DFT results

elementary step NH2N* → NHN* + H* on β-Mo2N(001) (Mo/N termination) by RPBE//rev-vdW-DF2 => activation barrier relative to the adsorbed reactant 0.83 eV
Ni-doped m-HfO2 (P21/c), 9.38 cat% Ni, with 4.69% compensating O vacancies, stress-free, Hf29Ni3O61 SQS supercell, one configuration by HSE06 on r²SCAN+rVV10 geometries (remark: not checked against measurements) => calculated E_gap (counting any defect levels) 4.26 eV
amorphous Hf2Si2O5N2 network, reaction Si-N + NH3 → Si-NH2 + H-N of one molecule with one Si-N bond, at one 1.78 Å bond picked for a low transition state and for a low product, with the attacked Si bonded to 3 O and 1 N, and the leaving N to 3 Si at angles of 116° and 120° to the bond by r²SCAN+rVV10 (remark: a learned potential made the glass; rough, as the saddle's unstable mode wasn't resolved) => zero-point energy correction to the transition-state energy relative to the free gas and the empty glass 0.16 eV
bare alpha-Al2O3 (0001), surface Al atom (bonded to 3 O, and to Cl of the adsorbate; 0.2 Å above the adsorbate-free surface's top heavy atom) beside intact adsorbed Cl2, surface coverage 0.73 nm⁻² by r²SCAN ΔSCF on r²SCAN+rVV10 geometries (remark: its lab check passed, but had no case like this; its calibration, in a metal, may not carry over; at best metastable, as a reacted form is lower) => Al 2p3/2 core-level binding energy (CLBE, from the surface's pre-adsorption vacuum level, aligned to one measured peak) 78.91 eV
amorphous SiCN:H dielectric whose H atomic fraction is 39% (represented by Si36N22C28H54), reaction Si-C + HF → Si-F + H-C of one molecule with one Si-C bond, at one 1.87 Å bond picked for a low transition state, with the attacked Si bonded to 4 C, and the leaving C to 1 H and 3 Si at angles of 85°, 104° and 123° to the bond, at the transition state by r²SCAN+rVV10 (remark: the glass is a bond-switching model) => imag. freq. (rest of host fixed) 722 1/cm, leaving-group distance d(Si–C_lg) at the attacked Si 2.06 angstrom, distance between the attacked Si and the F of the molecule 2.12 angstrom, F(molecule)–H(transferred) distance 1.24 angstrom, interatomic distance between the departing C and the migrating H 1.32 angstrom
α-cristobalite SiO2(101) slab with a surface concentration of 4.9 F atoms per nm², ligand transfer F* + Hhfac → hfac* + HF, which hands hfac to a top Si atom (originally bonded to 3 O and 1 F), surface area of 1.63 nm² per cell by r²SCAN+rVV10 => new oxygen–silicon bond length in the product 1.63 angstrom
the reaction SiClF3* → SiClF2* + F* on Ni/Si-terminated NiSi(111) by harmonic transition-state theory on r²SCAN+rVV10//rev-vdW-DF2 (remark: the same calculation in rev-vdW-DF2 missed its lab check on barriers; the saddle is mainly another motion than the bond's breaking) => lg(k_fwd/s⁻¹) at 200 °C 3.9, lg(k_fwd/s⁻¹) at 300 °C 5.3, lg(k_fwd/s⁻¹) at 400 °C 6.3, log₁₀(k_−1/s⁻¹), reverse step, per site with θ = 1 for each reacting adsorbate, T = 300 °C -5.3, log10 of the reactive sticking coefficient at 300 °C -7.9
amorphous phase of In-Ga-Zn-O with 2:1:1 cation stoichiometry, O atom (bonded to 1 In, 1 Ga and 2 Zn at 1.86 to 2.24 Å), no defects, quench #2 by LAK on r²SCAN geometries (remark: such values missed their lab check; a learned potential made the glass) => ¹⁷O NMR quadrupolar coupling parameter C_Q -1.86 MHz
underdense amorphous InGaZnO4 of density 5.24 g/cm³, Zn atom (bonded to 4 O; 3.65 Å from the defect) at interstitial H (charge -1; as H on metal; nearest metals Zn at 1.7 Å, Zn at 1.8 Å, Ga at 3.3 Å, In at 3.5 Å and In at 3.6 Å) by HSE06 on r²SCAN geometries (remark: such values missed their lab check; a learned potential made the glass; usually not the lowest form at this charge; includes a lasting rearrangement of the glass) => zinc-67 quadrupolar coupling C_Q 29.8 MHz
tetragonal (P42/nmc) ZrO2 with Sc on 6.25% of the cation sites and Ta on 6.25% of the cation sites, stress-free, one quasi-random Zr28Sc2Ta2O64 cell by r²SCAN+rVV10 => crystal volume per cation-sublattice site 33.44 Å³
SiH4(ads) on TiSi(210) (Si-term., b < c < a) by rev-vdW-DF2 (remark: this method missed its lab check) => adsorption energy, with more negative values meaning stronger binding -1.13 eV
bare Cu(111) surface, reaction Ru(EtCp)2 → C14H17Ru* + H* (by C-H scission; Ru(EtCp)2 = bis(ethylcyclopentadienyl)ruthenium) at a full inhibitor layer of 1,3-dimethylimidazol-2-ylidene (bound by IMe → C5H7N2* + ½ H2; 3.4 per nm²), A = 1.48 nm² per cell by r²SCAN+rVV10 (remark: an unconfirmed saddle; the inhibitors move aside, over an unknown barrier) => atoms-in-molecules (AIM) charge of the reacting C atom at the transition state -0.17 e, atoms-in-molecules (AIM) charge of the reacting H atom at the transition state -0.12 e
Ta2N (P-31m), interstitial Ru by optB86b-vdW on r²SCAN geometries (remark: not checked against measurements; a lower, disordered structure isn't counted) => impurity formation energy of Ru with μ_Ru = E_bulk(Ru) 6.52 eV
single gas-phase pair of neutral Se and Sr atoms, lowest electronic state found, head-on collision, vs. center-of-mass energy by scalar-relativistic r²SCAN (remark: not checked against measurements) => distance of closest approach at 1 eV 1.958 angstrom, distance of closest approach at 3 eV 1.878 angstrom, distance of closest approach at 10 eV 1.697 angstrom, distance of closest approach at 30 eV 1.441 angstrom, distance of closest approach at 100 eV 1.131 angstrom, distance of closest approach at 300 eV 0.860 angstrom
pristine NiAl (110) facet, C atom (in C4F4; bonded to 2 C, and to Ni and Al of the surface) of reacted hexafluorobutadiene (split into 2 × F (on Al) and C4F4 (on Al and Ni)), surface coverage 1.08 nm⁻² by PBEsol ΔSCF on r²SCAN+rVV10 geometries (remark: not checked against measurements; other products may be lower) => core-level C 1s binding-energy shift (relative to C bonded to 2 C and F in gaseous C4F6, after adding the adsorbate-free surface's work function) -4.96 eV
unsupported 8-cation-layer HfO2 (100) slab cleaved from the tetragonal P42/nmc phase, indexing cell 3.6 Å × 3.6 Å × 5.2 Å, O-to-NH substitution density of 3 per 37 Å² per side by PBEsol on r²SCAN+rVV10 geometries (remark: not checked against measurements; it may have no barrier to the lower form; only metastable) => surface energy σ (mean of both faces, relative to the crystal and free NH3 and H2O at 0 K) 2.60 J/m^2, relative energy ΔE with the bulk m-phase (P21/c) and isolated NH3 and H2O at 0 K as reference states 880.7 meV per cation
gas-phase dissociative electron attachment e⁻ + Ni(C2Me2)(CO)2 → Ni(CO)2⁻ + MeC≡CMe, C2Me2: 2-butyne by ωB97M-V//ωB97X-D3(BJ) (remark: not checked against measurements; the double hybrid and the other functionals disagree) => thermochemical onset at 0 K 1.02 eV
single gas-phase pair of neutral Ar and K atoms, lowest electronic state found, classical scattering, repulsive part of the potential, vs. center-of-mass energy by scalar-relativistic LDA (remark: not checked against measurements) => transport cross section at 100 eV 3.70 Å², transport cross section at 300 eV 2.05 Å², transport cross section at 1000 eV 0.911 Å², transport cross section at 3000 eV 0.393 Å²
Ru(0001), with a quarter layer of O in hcp hollows (2×2), surface Ru atom (bonded to H and 9 Ru; 1.2 Å below the adsorbate-free surface's top heavy atom; one of 2 alike) beside intact adsorbed SiMe3(NHSiMe3), coverage 0.99 per nm² by PBEsol ΔSCF on r²SCAN+rVV10 geometries (remark: its lab check passed, but had no case like this) => Ru 3d5/2 binding energy (referenced to the Fermi level, calibrated to one measured line) 279.63 eV, ruthenium 3d5/2 core-electron binding energy shift (ΔCEBE) from the same level in the substrate -0.36 eV
activated complex in the gas-phase addition reaction between MoO2I2 and SiH4 that gives MoO(SiH3)(OH)I2, along the singlet reaction coordinate by ωB97X-D3(BJ) => imaginary frequency magnitude 1448 1/cm, length of the extra molybdenum-hydrogen bond connecting the two reaction partners 1.84 angstrom, Mayer bond order (MBO) of the additional Mo–H bond linking the reactants 0.26, q_Hirshfeld (first reactant fragment) -0.11 e
beta-Si3N4, Hf substituting for Si by HSE06 => E_ZPL (hole capture, initial charge -1) 4.73 eV, d_FC (hole capture, initial charge state -1) 1.05 eV, ⟨ħω⟩ (h⁺ capture, initial q = -1) 89 meV, lower bound on the Huang–Rhys factor S for hole capture in charge state -1 11.8, ΔE_b (classical, nonradiative hole capture, q = -1) 3.24 eV, PL band maximum ħω_max for radiative capture of a VBM hole in charge state -1 3.68 eV
gaseous GaF2Br, name: bromodifluorogallium by binary-encounter-Bethe (BEB) theory on Hartree-Fock orbitals with an ωB97M-V threshold (remark: not checked against measurements) => k_ion (Maxwellian electrons, k_BT = 2 eV) 8.2e-17 m³/s, k_ion (Maxwellian electrons, k_BT = 3 eV) 8.9e-16 m³/s, k_ion (Maxwellian electrons, k_BT = 5 eV) 7.2e-15 m³/s, k_ion (Maxwellian electrons, k_BT = 10 eV) 4.4e-14 m³/s
Ru_2 on F-terminated Si(100)-(2×1), one F per dimer atom, most stable isomer identified, with any surface reaction by r²SCAN+rVV10 (remark: an atom lies within the surface; it reacts with the surface, and a lower structure may well be missing) => shortest intracluster Ru–Ru distance 3.11 angstrom, nearest-neighbor distance to a surface Si atom 2.26 angstrom, Bader net charge on the supported cluster (positive = electron-deficient) -2.04 e, μ_spin(cluster), Hirshfeld 0.0 μB, adhesion energy relative to the free cluster frozen in its supported geometry (positive = bound) 9.28 eV
SiH3Cl* on the Si-terminated hexagonal MoSi2(10-11) surface by RPBE//rev-vdW-DF2 (remark: the same calculation in rev-vdW-DF2 missed its lab check) => adsorption energy, with more negative values meaning stronger binding 0.15 eV, formation energy relative to SiH4(g), HCl(g) and H2(g) -0.53 eV